DFT results

compound  system  functional  remark  distance between the Cu-Cu neighbours that the load stretches most (at 0% strain) [Å]  radius of the largest void, to the nearest nucleus (at 0% strain) [Å]
Σ43 (335)[1-10] symmetric tilt grain boundary in fcc Cu  pulled along its normal at 0 K with the lateral lattice held, 44-site bicrystal 2.5 Å across at its narrowest with boundaries 12 Å apart, 450 eV cutoff, strain counted from the clean bicrystal's length  r²SCAN  the cell's two boundaries interact  2.55  1.9